- Sr3Fe2WO9 in C2/m: r²SCAN+U (remark: without LO-TO splitting) highest Γ-point phonon frequency 861 cm⁻¹